Relaxed structures from a DFT study of these cases:
- HfCl4 adsorbed on a full inhibitor layer of aniline (bound by aniline → C6H6N* + ½ H2; 3.3 per nm²) on bare Ru(10-10)
- the reaction [C6H5N]H* + HfCl4 → [C6H5N]HfCl3* + HCl at a full inhibitor layer of aniline (bound by aniline → C6H6N* + ½ H2; 3.3 per nm²) on bare Ru(10-10)
- the reaction HfCl4 → HfCl3* + Cl* at a full inhibitor layer of aniline (bound by aniline → C6H6N* + ½ H2; 3.3 per nm²) on bare Ru(10-10)
- HfCl4 adsorbed on a full inhibitor layer of aniline (bound by aniline → C6H6N* + ½ H2; 3.3 per nm²), less one molecule per cell, on bare Ru(10-10)
- the reaction HfCl4 → HfCl3* + Cl* at a full inhibitor layer of aniline (bound by aniline → C6H6N* + ½ H2; 3.3 per nm²), less one molecule per cell, on bare Ru(10-10)

They can include metastable forms and reference structures, such as a clean host or a free molecule. Learned potentials proposed many of the starting structures, and made any amorphous part.

A slab (C18Cl4H18HfN3Ru64), relaxed in r2SCAN+rVV10 with the first 32 atoms held:
108
Lattice="10.788 0 0 -5.394 8.5036 0 0 0 27.5" pbc="T T F"
Ru 0 1.063 6
Ru 2.697 1.063 6
Ru 5.394 1.063 6
Ru 8.091 1.063 6
Ru -2.697 5.315 6
Ru 0 5.315 6
Ru 2.697 5.315 6
Ru 5.394 5.315 6
Ru -1.349 3.189 6.779
Ru 1.349 3.189 6.779
Ru 4.046 3.189 6.779
Ru 6.743 3.189 6.779
Ru -4.045 7.441 6.779
Ru -1.348 7.441 6.779
Ru 1.349 7.441 6.779
Ru 4.046 7.441 6.779
Ru 1.349 1.063 8.336
Ru 4.045 1.063 8.336
Ru 6.743 1.063 8.336
Ru 9.44 1.063 8.336
Ru -1.349 5.315 8.336
Ru 1.349 5.315 8.336
Ru 4.046 5.315 8.336
Ru 6.743 5.315 8.336
Ru 0 3.189 9.114
Ru 2.697 3.189 9.114
Ru 5.394 3.189 9.114
Ru 8.091 3.189 9.114
Ru -2.697 7.441 9.114
Ru 0 7.441 9.114
Ru 2.697 7.441 9.114
Ru 5.394 7.441 9.114
Ru 0.001 1.068 10.7
Ru 2.701 1.065 10.714
Ru 5.391 1.061 10.704
Ru 8.093 1.056 10.692
Ru -2.699 5.316 10.698
Ru 0.009 5.316 10.706
Ru 2.69 5.308 10.707
Ru 5.388 5.316 10.703
Ru 6.739 3.186 11.428
Ru -1.34 3.177 11.47
Ru 1.343 3.17 11.5
Ru 4.026 3.204 11.493
Ru -1.348 7.441 11.453
Ru 1.36 7.445 11.451
Ru 4.045 7.437 11.496
Ru -4.038 7.455 11.485
Ru 6.688 1.049 12.948
Ru 6.788 5.306 12.937
Ru 4.018 1.034 12.989
Ru 9.367 1.039 12.992
Ru -1.308 5.333 12.957
Ru 1.327 5.364 12.969
Ru 1.36 1.044 13.076
Ru 4.056 5.359 13.053
Ru 5.409 3.192 13.69
Ru 8.075 3.205 13.691
Ru -2.652 7.341 13.732
Ru -0.015 3.2 13.812
Ru 2.694 3.225 13.797
Ru 5.457 7.398 13.759
Ru -0.012 7.469 13.774
Ru 2.646 7.48 13.831
N 0.668 0.437 14.99
C 9.096 1.079 15.146
C 4.64 5.53 15.209
C -0.29 1.409 15.309
C 8.149 2.142 15.506
C 5.472 4.346 15.47
H -2.152 6.302 15.476
H 8.857 0.092 15.566
C 3.265 5.45 15.571
H 5.101 6.49 15.551
H 1.378 0.312 15.708
C 2.66 4.168 15.746
N -0.066 7.886 15.728
C 3.442 2.972 15.845
C 4.882 3.09 15.808
C -2.171 3.46 15.799
H 6.47 4.564 15.807
H 7.191 1.823 15.887
C 0.135 2.609 15.911
C -0.747 3.711 15.896
H 1.568 6.361 15.936
N 2.565 6.591 15.879
H 0.7 8.435 16.108
H 1.686 4.233 16.197
C -2.292 7.128 16.207
H 3.028 2.104 16.347
H -0.428 4.657 16.313
H 5.46 2.357 16.357
H 1.102 2.622 16.382
H 7.989 4.143 16.356
C -1.16 7.917 16.53
H 6.587 6.411 16.881
C -3.382 7.086 17.084
C 4.192 0.186 17.712
H 5.057 0.784 17.981
Cl 8.106 0.589 18.184
C -3.421 7.874 18.221
Cl 4.612 5.48 18.411
Cl 0.629 5.655 18.404
C 3.079 0.174 18.527
Hf 2.672 6.777 18.492
H -4.273 7.832 18.887
H 3.073 0.779 19.427
Cl 2.689 6.941 20.809

A slab (C18H18N3Ru64), relaxed in r2SCAN+rVV10 with the first 32 atoms held:
103
Lattice="10.788 0 0 -5.394 8.5036 0 0 0 27.5" pbc="T T F"
Ru 0 1.063 6
Ru 2.697 1.063 6
Ru 5.394 1.063 6
Ru 8.091 1.063 6
Ru -2.697 5.315 6
Ru 0 5.315 6
Ru 2.697 5.315 6
Ru 5.394 5.315 6
Ru -1.349 3.189 6.779
Ru 1.349 3.189 6.779
Ru 4.046 3.189 6.779
Ru 6.743 3.189 6.779
Ru -4.045 7.441 6.779
Ru -1.348 7.441 6.779
Ru 1.349 7.441 6.779
Ru 4.046 7.441 6.779
Ru 1.349 1.063 8.336
Ru 4.045 1.063 8.336
Ru 6.743 1.063 8.336
Ru 9.44 1.063 8.336
Ru -1.349 5.315 8.336
Ru 1.349 5.315 8.336
Ru 4.046 5.315 8.336
Ru 6.743 5.315 8.336
Ru 0 3.189 9.114
Ru 2.697 3.189 9.114
Ru 5.394 3.189 9.114
Ru 8.091 3.189 9.114
Ru -2.697 7.441 9.114
Ru 0 7.441 9.114
Ru 2.697 7.441 9.114
Ru 5.394 7.441 9.114
Ru 0.002 1.073 10.705
Ru 2.7 1.066 10.716
Ru 5.391 1.065 10.705
Ru 8.095 1.062 10.697
Ru -2.7 5.313 10.7
Ru 0.009 5.314 10.709
Ru 2.693 5.305 10.708
Ru 5.388 5.316 10.704
Ru 6.744 3.183 11.434
Ru 1.356 7.446 11.445
Ru -1.341 3.175 11.481
Ru 1.35 3.166 11.506
Ru 4.028 3.199 11.497
Ru -1.352 7.44 11.453
Ru 4.048 7.444 11.484
Ru -4.039 7.454 11.484
Ru 6.795 5.298 12.938
Ru 4.018 1.036 12.994
Ru 9.375 1.044 13.015
Ru 6.686 1.052 12.95
Ru -1.313 5.326 12.961
Ru 1.32 5.347 12.965
Ru 4.073 5.347 13.029
Ru 1.361 1.048 13.078
Ru 5.413 3.194 13.708
Ru 8.08 3.193 13.728
Ru -2.658 7.344 13.719
Ru -0.005 3.213 13.827
Ru 2.704 3.24 13.821
Ru 5.455 7.399 13.755
Ru -0.023 7.472 13.759
Ru 2.635 7.485 13.754
N 0.684 0.435 14.994
C 9.122 1.082 15.214
C 4.657 5.535 15.188
C -0.264 1.41 15.329
C 5.49 4.361 15.489
C 3.272 5.46 15.537
H -2.241 6.298 15.484
H 5.098 6.508 15.526
H 8.884 0.09 15.607
C 8.185 2.148 15.575
N 2.536 6.583 15.596
H 1.411 0.312 15.695
N -0.071 7.784 15.747
C 4.9 3.103 15.826
C -2.128 3.474 15.829
C 2.683 4.183 15.799
H 6.492 4.579 15.817
C 0.18 2.615 15.912
C 3.458 2.988 15.886
C -0.7 3.722 15.917
H 1.579 6.387 15.885
H 7.229 1.837 15.976
H 0.713 8.308 16.124
H 1.704 4.261 16.242
H -0.372 4.67 16.334
C -2.318 7.093 16.256
H 3.053 2.111 16.381
H 5.481 2.359 16.357
H 1.157 2.619 16.359
H 8.035 4.172 16.372
C -1.148 7.831 16.568
H 6.527 6.471 16.927
C -3.402 7.095 17.139
C 4.248 0.084 17.763
H 5.138 0.653 18.018
C -3.394 7.871 18.287
C 3.145 0.113 18.591
H -4.248 7.877 18.952
H 3.173 0.715 19.492

A slab (C18Cl4H18HfN3Ru64, net moment 1.1 μB), relaxed in r2SCAN+rVV10 with the first 32 atoms held:
108
Lattice="10.788 0 0 -5.394 8.5036 0 0 0 27.5" pbc="T T F"
Ru 0 1.063 6
Ru 2.697 1.063 6
Ru 5.394 1.063 6
Ru 8.091 1.063 6
Ru -2.697 5.315 6
Ru 0 5.315 6
Ru 2.697 5.315 6
Ru 5.394 5.315 6
Ru -1.349 3.189 6.779
Ru 1.349 3.189 6.779
Ru 4.046 3.189 6.779
Ru 6.743 3.189 6.779
Ru -4.045 7.441 6.779
Ru -1.348 7.441 6.779
Ru 1.349 7.441 6.779
Ru 4.046 7.441 6.779
Ru 1.349 1.063 8.336
Ru 4.045 1.063 8.336
Ru 6.743 1.063 8.336
Ru 9.44 1.063 8.336
Ru -1.349 5.315 8.336
Ru 1.349 5.315 8.336
Ru 4.046 5.315 8.336
Ru 6.743 5.315 8.336
Ru 0 3.189 9.114
Ru 2.697 3.189 9.114
Ru 5.394 3.189 9.114
Ru 8.091 3.189 9.114
Ru -2.697 7.441 9.114
Ru 0 7.441 9.114
Ru 2.697 7.441 9.114
Ru 5.394 7.441 9.114
Ru -0.002 1.061 10.692
Ru 2.713 1.064 10.695
Ru 5.396 1.062 10.703
Ru 8.084 1.051 10.681
Ru -2.699 5.319 10.706
Ru 0.012 5.319 10.692
Ru 2.687 5.31 10.709
Ru 5.387 5.325 10.699
Ru 6.741 3.186 11.44
Ru -1.338 3.172 11.472
Ru 1.37 3.163 11.486
Ru 4.048 3.212 11.482
Ru -1.355 7.437 11.469
Ru 4.036 7.441 11.514
Ru -4.051 7.462 11.485
Ru 1.343 7.451 11.46
Ru 1.355 5.331 12.913
Ru 6.777 5.31 12.945
Ru 4.031 1.045 12.97
Ru 1.374 1.054 13.038
Ru 6.706 1.053 12.95
Ru 9.388 1.05 13.014
Ru -1.323 5.323 12.978
Ru 4.073 5.374 13.076
Ru 5.454 3.202 13.718
Ru 8.08 3.203 13.662
Ru -2.69 7.371 13.69
Ru 0.02 3.151 13.766
Ru 2.735 3.175 13.779
Ru -0.066 7.527 13.823
Ru 5.448 7.463 13.816
Ru 2.597 7.482 13.856
H 7.568 0.155 14.994
N 0.85 0.561 14.991
C 9.517 1.714 14.972
Cl -0.406 5.01 15.213
C 4.669 5.499 15.238
H 7.467 2.235 15.54
C 5.597 4.387 15.497
C 3.289 5.245 15.496
H 1.459 5.832 15.542
H 1.617 0.328 15.621
C 0.015 1.527 15.575
N 2.383 6.277 15.559
H -2.246 6.447 15.595
H 4.988 6.507 15.602
H 5.292 0.723 15.697
C 8.529 2.349 15.794
C 3.687 2.841 15.845
C 2.792 3.936 15.787
H 6.608 4.651 15.786
C 5.113 3.088 15.852
N -0.184 8.233 15.929
H 3.327 1.916 16.271
H 1.816 3.873 16.252
H 5.742 2.448 16.463
C -2.343 7.116 16.459
C -1.358 8.069 16.74
C 0.302 2.065 16.848
C 8.867 2.967 16.994
Hf 1.817 7.852 16.965
H 6.651 6.135 17.124
H 1.253 1.83 17.316
C -3.396 6.89 17.348
C -0.635 2.824 17.52
H 8.108 3.486 17.565
Cl 4.123 7.798 17.604
C 3.857 0.35 17.889
H 4.574 1.122 18.118
Cl 0.911 6.124 18.283
H -0.395 3.254 18.483
C -3.51 7.622 18.517
Cl 6.918 1.118 18.566
C 2.81 0.122 18.767
H -4.323 7.431 19.204
H 2.729 0.734 19.658

A slab (C18H18N3Ru64, net moment 0.2 μB), relaxed in r2SCAN+rVV10 with the first 32 atoms held:
103
Lattice="10.788 0 0 -5.394 8.5036 0 0 0 27.5" pbc="T T F"
Ru 0 1.063 6
Ru 2.697 1.063 6
Ru 5.394 1.063 6
Ru 8.091 1.063 6
Ru -2.697 5.315 6
Ru 0 5.315 6
Ru 2.697 5.315 6
Ru 5.394 5.315 6
Ru -1.349 3.189 6.779
Ru 1.349 3.189 6.779
Ru 4.046 3.189 6.779
Ru 6.743 3.189 6.779
Ru -4.045 7.441 6.779
Ru -1.348 7.441 6.779
Ru 1.349 7.441 6.779
Ru 4.046 7.441 6.779
Ru 1.349 1.063 8.336
Ru 4.045 1.063 8.336
Ru 6.743 1.063 8.336
Ru 9.44 1.063 8.336
Ru -1.349 5.315 8.336
Ru 1.349 5.315 8.336
Ru 4.046 5.315 8.336
Ru 6.743 5.315 8.336
Ru 0 3.189 9.114
Ru 2.697 3.189 9.114
Ru 5.394 3.189 9.114
Ru 8.091 3.189 9.114
Ru -2.697 7.441 9.114
Ru 0 7.441 9.114
Ru 2.697 7.441 9.114
Ru 5.394 7.441 9.114
Ru -0.002 1.072 10.705
Ru 2.696 1.065 10.703
Ru 5.393 1.066 10.701
Ru 8.097 1.066 10.7
Ru -2.703 5.312 10.694
Ru 0.011 5.305 10.709
Ru 2.693 5.305 10.707
Ru 5.388 5.314 10.706
Ru 6.743 3.189 11.443
Ru 1.363 7.444 11.442
Ru -1.344 3.171 11.487
Ru 1.35 3.166 11.509
Ru 4.027 3.212 11.493
Ru -1.347 7.44 11.452
Ru 4.047 7.442 11.487
Ru -4.048 7.453 11.464
Ru 4.019 1.084 12.947
Ru 6.818 5.315 12.949
Ru 9.381 1.032 13.015
Ru 6.676 1.052 12.961
Ru -1.322 5.301 12.98
Ru 1.314 5.341 12.974
Ru 4.068 5.351 13.036
Ru 1.363 1.039 13.072
Ru 5.413 3.209 13.719
Ru 8.078 3.17 13.728
Ru -2.6 7.369 13.704
Ru -0.055 7.464 13.692
Ru -0.007 3.196 13.831
Ru 2.704 3.239 13.829
Ru 5.465 7.382 13.762
Ru 2.61 7.487 13.767
N 0.72 0.413 15.006
C 9.148 1.029 15.203
C 4.64 5.553 15.208
C -0.244 1.377 15.337
N -1.363 7.891 15.364
H 4.203 0.385 15.482
C 5.482 4.382 15.502
C 3.249 5.462 15.546
H 8.916 0.035 15.597
C 8.186 2.076 15.559
H 5.084 6.519 15.56
N 2.493 6.575 15.609
H 1.472 0.328 15.686
C 4.91 3.116 15.844
C -2.151 3.403 15.833
C 2.676 4.179 15.806
H 6.481 4.614 15.828
H 7.232 1.735 15.938
C 0.172 2.591 15.919
C 3.464 2.99 15.899
C -0.731 3.678 15.933
H 1.547 6.351 15.91
H 1.698 4.246 16.253
H 3.058 2.13 16.427
H 5.501 2.397 16.401
H 1.145 2.62 16.371
H 7.993 4.087 16.365
H -0.426 4.626 16.364
H -3.265 6.422 16.436
C -1.314 7.262 16.628
C -2.398 6.512 17.087
H 0.644 8.004 17.11
C -0.196 7.412 17.46
C -2.358 5.899 18.332
H -3.209 5.318 18.67
C -0.158 6.792 18.701
C -1.236 6.027 19.142
H 0.719 6.905 19.327
H -1.202 5.542 20.109

A slab (C18Cl4H18HfN3Ru64), relaxed in r2SCAN+rVV10 with the first 32 atoms held:
108
Lattice="10.788 0 0 -5.394 8.5036 0 0 0 27.5" pbc="T T F"
Ru 0 1.063 6
Ru 2.697 1.063 6
Ru 5.394 1.063 6
Ru 8.091 1.063 6
Ru -2.697 5.315 6
Ru 0 5.315 6
Ru 2.697 5.315 6
Ru 5.394 5.315 6
Ru -1.349 3.189 6.779
Ru 1.349 3.189 6.779
Ru 4.046 3.189 6.779
Ru 6.743 3.189 6.779
Ru -4.045 7.441 6.779
Ru -1.348 7.441 6.779
Ru 1.349 7.441 6.779
Ru 4.046 7.441 6.779
Ru 1.349 1.063 8.336
Ru 4.045 1.063 8.336
Ru 6.743 1.063 8.336
Ru 9.44 1.063 8.336
Ru -1.349 5.315 8.336
Ru 1.349 5.315 8.336
Ru 4.046 5.315 8.336
Ru 6.743 5.315 8.336
Ru 0 3.189 9.114
Ru 2.697 3.189 9.114
Ru 5.394 3.189 9.114
Ru 8.091 3.189 9.114
Ru -2.697 7.441 9.114
Ru 0 7.441 9.114
Ru 2.697 7.441 9.114
Ru 5.394 7.441 9.114
Ru 0 1.066 10.697
Ru 2.705 1.07 10.714
Ru 5.391 1.067 10.703
Ru 8.09 1.054 10.691
Ru -2.698 5.31 10.697
Ru 0.009 5.315 10.706
Ru 2.694 5.307 10.711
Ru 5.388 5.317 10.701
Ru 6.742 3.183 11.433
Ru 1.353 7.444 11.441
Ru -1.339 3.175 11.473
Ru 1.347 3.175 11.495
Ru 4.031 3.212 11.496
Ru -1.346 7.442 11.457
Ru 4.042 7.443 11.497
Ru -4.04 7.455 11.479
Ru 6.785 5.299 12.936
Ru 4.022 1.046 12.988
Ru 6.699 1.038 12.954
Ru 9.372 1.041 12.994
Ru -1.309 5.322 12.956
Ru 1.322 5.372 12.975
Ru 1.372 1.054 13.062
Ru 4.058 5.371 13.073
Ru 5.421 3.19 13.695
Ru 8.088 3.206 13.707
Ru -2.668 7.334 13.683
Ru 0.005 3.199 13.809
Ru 2.71 3.22 13.787
Ru 5.471 7.415 13.766
Ru -0.051 7.455 13.777
Ru 2.61 7.486 13.839
N 0.731 0.456 14.988
C 9.18 1.144 15.15
C 4.766 5.564 15.218
C -0.204 1.453 15.313
H 8.945 0.142 15.517
C 5.552 4.357 15.475
C 3.363 5.522 15.481
H -2.179 6.181 15.538
C 8.237 2.187 15.55
H 5.246 6.507 15.581
H 1.435 0.309 15.71
C 2.723 4.243 15.675
N -0.322 8.073 15.669
C 4.927 3.124 15.827
C -2.074 3.504 15.808
H 6.568 4.531 15.779
N 2.655 6.674 15.764
C 0.234 2.648 15.916
C 3.485 3.044 15.851
C -0.647 3.752 15.897
H 5.689 0.323 15.952
H 7.301 1.866 15.982
H 1.744 4.354 16.11
H -0.319 4.707 16.292
H 3.048 2.203 16.379
H 5.492 2.394 16.392
H 1.206 2.673 16.374
H 8.095 4.19 16.366
C -2.29 6.864 16.394
C -1.348 7.908 16.548
H 6.929 5.719 17.317
C -3.168 6.547 17.425
C 3.939 0.191 17.726
Hf 2.694 7.097 17.708
H 4.586 1.047 17.849
Cl 4.788 8.155 17.902
Cl 7.053 0.625 18.413
H -0.436 7.144 18.452
C -3.172 7.252 18.623
Cl 0.337 6.083 18.68
C -2.342 8.359 18.744
Cl 3.413 5.148 18.851
H -3.843 6.969 19.42
H 3.032 0.462 19.642

A slab (C18Cl3H17HfN3Ru64, net moment 0.2 μB), relaxed in r2SCAN+rVV10 with the first 32 atoms held:
106
Lattice="10.788 0 0 -5.394 8.5036 0 0 0 27.5" pbc="T T F"
Ru 0 1.063 6
Ru 2.697 1.063 6
Ru 5.394 1.063 6
Ru 8.091 1.063 6
Ru -2.697 5.315 6
Ru 0 5.315 6
Ru 2.697 5.315 6
Ru 5.394 5.315 6
Ru -1.349 3.189 6.779
Ru 1.349 3.189 6.779
Ru 4.046 3.189 6.779
Ru 6.743 3.189 6.779
Ru -4.045 7.441 6.779
Ru -1.348 7.441 6.779
Ru 1.349 7.441 6.779
Ru 4.046 7.441 6.779
Ru 1.349 1.063 8.336
Ru 4.045 1.063 8.336
Ru 6.743 1.063 8.336
Ru 9.44 1.063 8.336
Ru -1.349 5.315 8.336
Ru 1.349 5.315 8.336
Ru 4.046 5.315 8.336
Ru 6.743 5.315 8.336
Ru 0 3.189 9.114
Ru 2.697 3.189 9.114
Ru 5.394 3.189 9.114
Ru 8.091 3.189 9.114
Ru -2.697 7.441 9.114
Ru 0 7.441 9.114
Ru 2.697 7.441 9.114
Ru 5.394 7.441 9.114
Ru 0.005 1.069 10.7
Ru 2.702 1.068 10.713
Ru 5.391 1.064 10.703
Ru 8.095 1.061 10.694
Ru -2.7 5.314 10.698
Ru 0.01 5.316 10.715
Ru 2.69 5.307 10.707
Ru 5.387 5.319 10.699
Ru 6.741 3.186 11.433
Ru -1.338 3.175 11.472
Ru 1.347 3.167 11.496
Ru 4.031 3.205 11.49
Ru -1.347 7.441 11.464
Ru 1.347 7.449 11.456
Ru 4.047 7.445 11.483
Ru -4.037 7.451 11.482
Ru 6.795 5.301 12.942
Ru 4.029 1.035 12.993
Ru 9.382 1.037 13.002
Ru 6.686 1.056 12.955
Ru -1.31 5.325 12.968
Ru 1.314 5.346 12.984
Ru 4.057 5.36 13.041
Ru 1.369 1.042 13.065
Ru 5.417 3.206 13.702
Ru 8.089 3.194 13.699
Ru -2.652 7.344 13.719
Ru 0.002 3.193 13.811
Ru 2.709 3.218 13.782
Ru 5.466 7.398 13.762
Ru -0.031 7.473 13.775
Ru 2.61 7.508 13.761
N 0.728 0.433 14.991
C 9.168 1.078 15.178
C 4.688 5.583 15.175
C -0.22 1.413 15.318
C 3.283 5.481 15.418
C 8.214 2.134 15.522
C 5.523 4.413 15.463
N 2.482 6.573 15.535
H 8.949 0.088 15.589
H -2.039 6.149 15.646
H 5.096 6.556 15.554
H 1.442 0.306 15.706
C 2.713 4.197 15.706
C 4.95 3.159 15.832
C -2.118 3.453 15.805
H 6.534 4.629 15.758
H 5.637 0.397 15.871
H 7.264 1.817 15.916
C 0.203 2.62 15.907
C 3.511 3.032 15.862
C -0.693 3.713 15.881
N -0.071 7.929 15.921
H 1.73 4.275 16.138
H -0.377 4.66 16.293
C -2.282 6.955 16.347
H 3.092 2.168 16.358
H 5.541 2.467 16.421
H 1.169 2.648 16.377
H 8.041 4.124 16.377
C -1.313 7.94 16.603
H 6.634 6.093 16.986
C -3.439 6.891 17.132
Hf 1.622 7.105 17.314
C 3.82 0.371 17.616
H 4.565 1.12 17.85
C -3.69 7.828 18.122
Cl 7.195 0.763 18.274
C 2.646 0.324 18.352
Cl 3.636 6.349 18.385
Cl 0.203 5.668 18.508
H -4.598 7.767 18.708
H 2.478 1.063 19.128

A slab (C12Cl4H12HfN2Ru64, net moment 0.1 μB), relaxed in r2SCAN+rVV10 with the first 32 atoms held:
95
Lattice="10.788 0 0 -5.394 8.5036 0 0 0 27.5" pbc="T T F"
Ru 0 1.063 6
Ru 2.697 1.063 6
Ru 5.394 1.063 6
Ru 8.091 1.063 6
Ru -2.697 5.315 6
Ru 0 5.315 6
Ru 2.697 5.315 6
Ru 5.394 5.315 6
Ru -1.349 3.189 6.779
Ru 1.349 3.189 6.779
Ru 4.046 3.189 6.779
Ru 6.743 3.189 6.779
Ru -4.045 7.441 6.779
Ru -1.348 7.441 6.779
Ru 1.349 7.441 6.779
Ru 4.046 7.441 6.779
Ru 1.349 1.063 8.336
Ru 4.045 1.063 8.336
Ru 6.743 1.063 8.336
Ru 9.44 1.063 8.336
Ru -1.349 5.315 8.336
Ru 1.349 5.315 8.336
Ru 4.046 5.315 8.336
Ru 6.743 5.315 8.336
Ru 0 3.189 9.114
Ru 2.697 3.189 9.114
Ru 5.394 3.189 9.114
Ru 8.091 3.189 9.114
Ru -2.697 7.441 9.114
Ru 0 7.441 9.114
Ru 2.697 7.441 9.114
Ru 5.394 7.441 9.114
Ru 0.005 1.073 10.708
Ru 2.687 1.068 10.709
Ru 5.394 1.072 10.7
Ru 8.097 1.061 10.702
Ru -2.694 5.305 10.7
Ru -0.002 5.302 10.713
Ru 2.697 5.31 10.699
Ru 5.39 5.315 10.693
Ru 6.744 3.188 11.437
Ru -1.336 3.167 11.497
Ru 1.349 3.215 11.5
Ru 4.036 3.204 11.48
Ru -4.049 7.434 11.46
Ru -1.346 7.435 11.452
Ru 1.342 7.429 11.472
Ru 4.048 7.445 11.483
Ru 1.381 1.051 12.956
Ru 4.012 1.066 12.98
Ru 6.685 1.078 12.951
Ru -1.327 5.317 12.99
Ru 4.102 5.335 12.993
Ru 6.806 5.31 12.961
Ru 9.44 1.02 13.069
Ru 1.335 5.326 13.067
Ru -0.05 7.521 13.648
Ru 8.061 3.147 13.719
Ru 5.398 3.194 13.724
Ru -2.668 7.398 13.694
Ru -0.012 3.171 13.817
Ru 2.699 3.184 13.849
Ru 5.479 7.385 13.759
Ru 2.61 7.496 13.754
N 1.965 5.973 15.004
C 4.319 5.325 15.145
C 8.831 0.813 15.268
C 2.921 4.998 15.332
H 1.252 0.308 15.45
C -0.578 0.992 15.515
C 7.956 1.966 15.514
C 5.28 4.287 15.535
H 4.535 6.341 15.509
H 3.034 8.336 15.603
N -5.079 8.418 15.629
H 1.23 6.062 15.7
H 6.959 1.7 15.821
C -0.043 2.281 15.79
C 4.823 2.967 15.836
C 8.483 3.256 15.841
C -0.871 3.438 15.874
C 2.508 3.801 15.945
H 6.235 4.626 15.911
C 3.4 2.706 15.951
Cl -2.478 7.112 16.189
H 0.916 2.237 16.276
H 3.092 1.766 16.397
H 5.467 2.287 16.379
H 1.541 3.79 16.416
H 7.88 3.971 16.386
H -0.494 4.332 16.361
Hf -4.589 7.429 17.549
Cl 3.887 7.372 18.006
Cl 6.698 5.393 18.608
Cl 1.539 0.684 18.849

A slab (C12H12N2Ru64, net moment 0.1 μB), relaxed in r2SCAN+rVV10 with the first 32 atoms held:
90
Lattice="10.788 0 0 -5.394 8.5036 0 0 0 25" pbc="T T F"
Ru 0 1.063 6
Ru 2.697 1.063 6
Ru 5.394 1.063 6
Ru 8.091 1.063 6
Ru -2.697 5.315 6
Ru 0 5.315 6
Ru 2.697 5.315 6
Ru 5.394 5.315 6
Ru -1.349 3.189 6.779
Ru 1.349 3.189 6.779
Ru 4.046 3.189 6.779
Ru 6.743 3.189 6.779
Ru -4.045 7.441 6.779
Ru -1.348 7.441 6.779
Ru 1.349 7.441 6.779
Ru 4.046 7.441 6.779
Ru 1.349 1.063 8.336
Ru 4.045 1.063 8.336
Ru 6.743 1.063 8.336
Ru 9.44 1.063 8.336
Ru -1.349 5.315 8.336
Ru 1.349 5.315 8.336
Ru 4.046 5.315 8.336
Ru 6.743 5.315 8.336
Ru 0 3.189 9.114
Ru 2.697 3.189 9.114
Ru 5.394 3.189 9.114
Ru 8.091 3.189 9.114
Ru -2.697 7.441 9.114
Ru 0 7.441 9.114
Ru 2.697 7.441 9.114
Ru 5.394 7.441 9.114
Ru -0.001 1.074 10.705
Ru 2.697 1.073 10.712
Ru 5.392 1.078 10.702
Ru 8.098 1.066 10.698
Ru -2.701 5.308 10.696
Ru 0.012 5.303 10.711
Ru 2.696 5.304 10.705
Ru 5.387 5.313 10.706
Ru 6.745 3.185 11.44
Ru -1.35 7.445 11.447
Ru 1.356 7.447 11.44
Ru -1.345 3.171 11.485
Ru 1.352 3.164 11.505
Ru 4.027 3.204 11.501
Ru 4.046 7.443 11.474
Ru -4.047 7.454 11.461
Ru 9.377 1.034 13.021
Ru 4.019 1.054 13.007
Ru 6.674 1.058 12.971
Ru -1.32 5.31 12.984
Ru 1.324 5.332 12.971
Ru 6.814 5.303 12.953
Ru 4.066 5.36 13.037
Ru 1.364 1.045 13.073
Ru -0.039 7.46 13.638
Ru 5.415 3.223 13.719
Ru 8.082 3.178 13.735
Ru -2.617 7.371 13.656
Ru -0.005 3.201 13.83
Ru 2.705 3.244 13.827
Ru 5.481 7.384 13.755
Ru 2.591 7.495 13.759
N 0.718 0.414 15.008
C 9.147 1.051 15.215
C 4.634 5.578 15.205
C -0.242 1.385 15.339
C 5.485 4.412 15.497
C 3.243 5.479 15.541
H 8.903 0.062 15.609
C 8.196 2.11 15.575
H 5.071 6.544 15.561
N 2.481 6.591 15.604
H 1.475 0.34 15.683
C 4.921 3.143 15.837
C -2.132 3.44 15.832
C 2.681 4.19 15.802
H 6.483 4.658 15.819
C 0.187 2.6 15.912
C 3.479 3.009 15.891
C -0.704 3.699 15.911
H 1.536 6.366 15.906
H 7.244 1.776 15.963
H 1.702 4.249 16.247
H -0.385 4.65 16.323
H 3.083 2.128 16.388
H 5.513 2.412 16.373
H 1.163 2.621 16.36
H 8.023 4.137 16.364
